First-principles data

Calculations on a (010)-oriented Tb2Mg3Ni2 surface in Cmmm, no. 65 (without spin polarization) with r²SCAN yield a surface energy of 0.9 J/m².